Computed values

- lanthanum borate (space group C2/c): HSEsol E$_{f}$ -3.30 eV/atom
- Mg$_{2}$Ga$_{4}$O$_{2}$S$_{5}$Cl$_{2}$ (space group P-3m1): HSE06 calculated electronic band gap 1.32 eV
- Fe$_{3}$Pt (space group P4/mmm): r²SCAN net magnetic moment μ 2.32 μB/atom [experiment: Fe3Pt (Cu3Au (L1_2) type, ordered, Pm-3m): saturation moment per atom 2.2 μB (extrapolated to 0 K, magnetization)]
- Li$_{17}$Zn$_{15}$N$_{16}$ (space group Cmm2): r²SCAN cell volume per atom 9.5 A^3/atom
- ordered Hg$_{0.5}$Cd$_{1.5}$OF$_{2}$ (space group Ibca): r²SCAN+rVV10 compression modulus 100 GPa
- ZnGe$_{2}$I$_{6}$ (space group Cm): r²SCAN cell volume per atom 38.1 A^3/atom
- La2Mo2O9 (space group P1): HSE06 calculated direct gap E$_{g}$^dir 4.15 eV, calculated band gap in the presence of spin-orbit coupling 4.14 eV
- rock-salt ScSb (space group Fm-3m), (100) surface: RPBE ΔE_O (RPBE) -0.45 eV
- CsLiB2C14 (space group P-6m2): r²SCAN density 2.52 g cm⁻³, atomization energy per atom 6.85 eV/atom
- beryllium oxide (space group R3m), lithium-on-beryllium substitution (LiBe): the study of a defect (r²SCAN, against HSE06's band edges, with one trapped carrier's self-interaction removed) ΔH$_{f}$ of the defect at E$_{F}$ = E$_{VBM}$ + E$_{g}$/2 in its most favorable growth limit -1.22 eV
- TiMnFe$_{2}$Ni$_{4}$Sb$_{4}$(101) surface (space group P-42m): r²SCAN (remark: on the TiFeNi2Sb2 side of (101), with the saddle 0.61 eV below the gas) r²SCAN barrier height E$_{b}$ for dissociative chemisorption of gaseous NH$_{3}$ 0.00 eV
- LaAgOS (space group P4/nmm): DD-RSH-CAM with spin-orbit coupling calculated DD-RSH-CAM direct–fundamental gap difference E$_{g}$,dir − E$_{g}$ 0.00 eV
- Mg2V4B9 (space group R-3m): r²SCAN, with faces that a learned potential relaxed and DFT didn't E$_{f}$ (5 nm NP, from slabs relaxed by MLIP, not DFT) -0.488 eV/atom
- Ba$_{6}$RuSb$_{2}$(111) surface (space group Fm-3m): r²SCAN+rVV10 workfunction 2.23 eV
- Th2C (space group P-3m1), (01-12) surface: r²SCAN surface formation energy 1.06 J/m²
- Pt4AgSn5 (space group Cmcm), (010) surface: r²SCAN surface formation energy 0.93 J/m²
- Sr$_{3}$B$_{2}$N$_{4}$ (space group Pm-3m), neutral nitrogen vacancy defect (VN): r²SCAN+rVV10 (remark: unsure) vacancy-induced change in total magnetic moment 0.00 Bohr magnetons
- silver tantalate(10-14) surface (space group R-3c): r²SCAN+rVV10 E$_{vac}$ − E$_{VBM}$ 5.84 eV
- HgAl$_{4}$O$_{7}$ (space group C2/c): r²SCAN cell volume per atom 12.4 A^3/atom
- Bi$_{3}$Mn$_{2}$SbSeS$_{7}$ (space group Cm): r²SCAN+rVV10 highest magnetic moment on any atom 4.32 Bohr magnetons, μ$_{0M}$ 0.00 T, energetic preference for ferromagnetism over the lowest-lying alternative ordering -16 meV per magnetic atom
- CaBiO(CO$_{3}$)F (space group Pcca): r²SCAN E$_{f}$ -2.29 eV/atom
- RbDyTe$_{2}$(10-14) surface (space group R-3m): r²SCAN (remark: 4f levels left out) E$_{vac}$ − E$_{VBM}$ 4.62 eV
- MgRhCuCdSb2 (space group Cc), (11-1) surface: RPBE ΔE_H (RPBE) -0.17 eV
- NiCoTe4 (space group P2/m): r²SCAN E$_{f}$ -0.15 eV/atom